rhombohedral Sb2Te3 [R-3m], interstitial F, with the pure elements as reservoirs | rev-vdW-DF2 with HSE06 band edges (remark: an unsure finite-size correction; a lower state may be missing; not checked against measurements) | ΔH_f (E_F = E_VBM + E_g/2): -2.38 eV | q minimizing the formation energy E_f(q) at E_F = E_g/2 above the VBM: -1 e
gaseous HfI, name: hafnium monoiodide | ωB97M-V//ωB97X-D3(BJ) (remark: not checked against measurements; probably a little low, as the bonds to iodine come out too short) | vertical first electron affinity: 0.63 eV | vertical detachment energy of the anion: 0.84 eV